Calculated properties

## InNi₂ (space group #227)
DFT-r2SCAN results
density of states within about 0.2 eV of the Fermi energy: 1.199 states/eV per atom

## D022-Mn3Ga (space group I4/mmm), -2% uniaxial strain along [001]
WC results
density of states within about 0.2 eV of the Fermi energy: 0.789 states/eV per atom
avg. Fermi velocity v_F: 2.862 10⁵ m/s
degree of spin polarisation around E_F: -53.75 %
largest single-site spin moment (m_max): 2.961 Bohr magnetons
measured: unstrained Mn3Ga (D0_22, I4/mmm): ordered moment 3.29 μB (for Mn, 2b site, total magnitude, tilted 21 deg from c-axis, neutron diffraction)